Calculated properties

[DFT-r2SCAN] Mg2STe (space group I-42d): B0 = 48 GPa
[HSE06+D3(BJ)] ZrTaSe2Te2 (space group P-3m1): B0 = 48 GPa
[DFT-r2SCAN] AgZn2AlTe4 (space group I-42m): B0 = 49 GPa
[MACE-MPA-0 (machine-learned potential)] MoNbV2C3 (space group R3m): B0 = 289 GPa